DFT results

Si0.5Ge0.5(100)-(2×1), with one H on each dimer atom, reaction Si-H* + HfCp(NMe2)3 → Si-Hf(C5H5)(NMe2)2* + HNMe2 (HfCp(NMe2)3 = (cyclopentadienyl)tris(dimethylamido)hafnium), 1.22 nm² cell by rev-vdW-DF2//r2SCAN+rVV10 (remark: not checked against measurements; one random arrangement of the alloy) -> reaction energy (from the separated reactants to the adsorbed products) -0.51 eV, reaction energy (from the separated reactants to the separated products) -0.15 eV, desorption energy of the gaseous product 0.36 eV
pristine Ru(0001), reaction C8H20NSi* → CH2* + C7H18NSi* at a full inhibitor layer of (tert-butyl)(dimethylamino)dimethylsilane (bound by SiMe2(tBu)(NMe2) → SiC8H20N* + ½ H2; 1.9 per nm²), in-plane cell area 1.57 nm² by r2SCAN+rVV10 (remark: this method missed its lab check on layers' densities and losses; other bonds change too; the products may lie far above their lowest places) -> reaction energy (to the adsorbed products) 0.22 eV